Compound & Symmetry & Method & Mean electron effective mass [electron masses] \\
\hline
Ca$_2$AgAu$_3$Ge$_2$S$_8$ & P2 & r2SCAN meta-GGA & 0.33 \\
GaInSe$_3$ & Cmc2$_1$ & rev-vdW-DF2 & 0.10 \\